First-principles data

r2SCAN+rVV10 run on 1T-HfS₂, tellurium substituting for sulfur finished: Bader charge of the Te atom (defect charge 0) = -0.80 e